Within ωB97X-D3(BJ), gaseous InMe3(py)⁺ (doublet, cation of: trimethyl(pyridine)indium) is found to have a maximum C–In–N valence angle of 103 degrees.